Ge3Sb2S3Te3 [Cm, #8], -1.5% biaxial strain in the (100) plane; DFT (PBEsol); volume: 25.3 Å³/atom
PbZn4Te5 [R3m]; r2SCAN+rVV10+SOC; volume: 31.0 Å³/atom